compound; space group; system; experiment; method; remark; result
CrAl4; I4/m, #87; ferromagnetic; -; LDA; -; net magnetization 0.05 μB/atom
Cs2LiYI6; Fm-3m, #225; uniaxial [110] strain of +2%, laterally clamped; -; MS-PBEl; -; calculated band gap 3.54 eV
RuCoCu2Al6; P3m1, #156; -; -; r2SCAN; -; "elastic constant C33 294.4 GPa; elastic constant C44 80.83 GPa; Poisson's ratio from the Hill-averaged bulk and shear moduli 0.245; polycrystalline longitudinal sound velocity 6.920 km/s; transverse sound velocity vt of the polycrystalline aggregate 4.020 km/s; Debye temperature (elastic) 544.7 K"
MgCdC2O6; R-3; on the lattice of MgFeC2O6; -; MACE-MPA-0 (machine-learned potential); -; "elastic constant C44 49.66 GPa; Poisson's ratio from the Hill-averaged bulk and shear moduli 0.336; polycrystalline longitudinal sound velocity 7.123 km/s; transverse sound velocity vt of the polycrystalline aggregate 3.537 km/s; Debye temperature (elastic) 550.6 K"
ordered Ta0.5Nb0.5Se4; P422, #89; -; -; PET-OMat-S (machine-learned potential); without LO-TO splitting; highest phonon wavenumber at q = 0 (without LO–TO splitting) 251 1/cm
WPO4F; C2/c, #15; (001) biaxial strain, ε = +1%; -; PBEsol; -; "electronic density of states near the Fermi level (within about 0.4 eV) 0.703 states/eV per atom; energy relative to the unstrained structure 0.793 meV per atom; average in-plane stress (tensile positive) 1.253 GPa"
stannite Cu2CdSiTe4; I-42m, #121; (110) biaxial strain, ε = -1.2%; unstrained Cu2CdSiTe4 (tetragonal, I-42m): a = 6.073 Å, density = 5.8811 g/cm³ (calculated from X-ray cell); HSE06; -; "unit-cell parameter a 6.151 angstrom; length of lattice vector c 11.76 angstrom; volumetric mass density 5.808 g/cm3; average nearest-neighbor distance 2.577 angstrom; distance from cadmium to the closest atom in its first coordination shell 2.827 angstrom; longest Cd–neighbour distance in the first coordination sphere 2.845 angstrom"
SnGeO3; Cmcm, #63; -; -; HSE06; -; formation enthalpy -1.36 eV per atom
nickel monoxide; Fm-3m, #225; (001) biaxial strain, ε = -0.8%; -; revTPSS; not the ground state; net magnetization 0.98 μB/atom
La2PdPtAu2Al4; Amm2, #38; -; -; HSE03+SOC; -; calculated band gap 0.00 eV
GeSi5; C222, #21; (001) biaxial strain, ε = -1.5%; -; rSCAN; -; average electron effective mass 0.34 m_0
V4AuAlGe2; P-6m2, #187; -; -; MACE-MPA-0 (machine-learned potential); -; formation enthalpy 0.02 eV per atom